First-principles data

r2SCAN+rVV10 run on orthorhombic B5As3S3 in Pna21 finished: shear modulus = 101 GPa, tensile modulus = 234 GPa
PBE0 run on monoclinic TlCa15ScSi7O32 in Pm finished: cell volume per atom = 13.8 Å³ per atom